Calculated properties

At the SCAN level, Li2BiNbO6 in R-3 (remark: doubtful: it includes the strain energy of another functional's geometry) shows a formation enthalpy of -2.1 eV/atom.
According to PBE, B3AlN2As2 in P3m1 (constrained to the B3AlN2P2 lattice) has a DOS near E_F (about ±0.2 eV) of 0.028 states/eV per atom.
At the HSE06@PBE level, ordered Sn0.1Si0.4Ge0.5 in I-4 shows a calculated energy band gap of 1.1 eV.
According to CHGNet 0.3.0 (machine-learned potential), HfSnO4 in P-4m2 (constrained to the HfTiO4 lattice) has a lowest optical-branch frequency at the BZ center (negative for an imaginary mode) of -112.5 cm⁻¹.
At the HSE06@PBE level, an isolated sheet of BiSbTe3 shows a calculated energy band gap of 1.2 eV.
According to LDA, ordered InP0.5As0.5 in P-4m2 (+2.25% equibiaxial strain in (001)) has a strain energy E_s of 6.393 meV/atom and an average in-plane stress (tensile positive) of 1.740 GPa.
At the LDA level, LuTaO4 in P-4m2 (remark: doubtful) shows a m_e* of 0.62 m_0.
At the PET-MAD-S 1.6 (machine-learned potential) level, Cs2SnBr3I3 in R3m shows a volume of 41 A^3/atom.
At the SevenNet-0 (machine-learned potential) level, LaScAl2O6 in P-3m1 shows a volume of 12 A^3/atom.
According to PBEsol, InAl2P2As in Imm2 has a m_e* of 0.33 m_0.
At the PBE level, TiNiSi2 in P4/mmm (+0.75% equibiaxial strain in (010)) shows a DOS near E_F (about ±0.2 eV) of 0.495 states/eV per atom and a Fermi-surface average of v_F of 4.165 10⁵ m/s.
According to PBE, TaVMoSi6 in P2 (1.5 GPa) has a maximum first-shell V–neighbour separation r_max of 2.772 Å and a volumetric strain of -0.795 %.
According to HSE06, Pb7S4Se3 in R-3m (ordered, space group R-3m, 29% unlike pairs) has a calculated smallest direct gap of 0.715 eV.
According to PET-OMat-S (machine-learned potential), HgZn2Te3 in P3m1 has a formation enthalpy of -0.4 eV/atom.
According to r2SCAN, rock-salt MgSe has a harmonic mean of the directional hole effective masses of 0.402 m_0 and a melting temperature of 1748 K. As measured, it has a melting point of 1560 K (rock salt).
According to PBEsol, Ta3N5 in Cmcm (+1.6% biaxial strain in the (001) plane) has a m_e* of 0.42 m_0.
At the PET-OMAD-S (machine-learned potential) level, ordered Sn0.4Si0.1Ge0.5 in Imm2 shows a formation enthalpy of 0.1 eV/atom.
At the PBEsol level, BaSb2 in P21/m (remark: doubtful) shows a DOS near E_F (about ±0.2 eV) of 0.129 states/eV per atom.
At the EAM (force field) level, C14 Laves phase TiFe2 (uniaxially strained by +3% along [11-20]) shows a strain energy E_s of 7.879 meV/atom and a uniaxial tensile stress (negative in compression) of 6.197 GPa.
According to PBE+D3(BJ), K5AuCS in R3m (remark: doubtful: it includes the strain energy of another functional's geometry) has a formation enthalpy of 0.0 eV/atom.
According to Stillinger-Weber (force field), 4H-ZnS in P63mc has a lowest optical-branch frequency at the BZ center (negative for an imaginary mode) of 56.92 cm⁻¹.
According to r2SCAN, V3BiSb in R-3m (+0.5% equibiaxial strain in (0001)) has a volume of 18 A^3/atom.
According to PBE, an isolated sheet of ZrS2 (uniaxial ε = +1.5% along the shortest lattice translation) has a strain energy E_s of 1.871 meV/atom and a 2D uniaxial stress σ (positive in tension) of 1.048 N/m.
According to PBE, HfSn3O8 in Pmmm (+1.5% shear strain between [100] and [001]) has a strain energy E_s of 0.771 meV/atom and a shear stress τ of 1.300 GPa.